ZnAu4Sr (space group P-6m2); DFT-r2SCAN; calculated electronic band gap: 0.00 eV